First-principles data

Crystal	Symmetry	System	Theory	Substitution energy [eV]
trigonal Y2Ge	P31m	Al incorporated on the Ge sublattice (site 2 of 2), 1 in 9	r2SCAN	1.36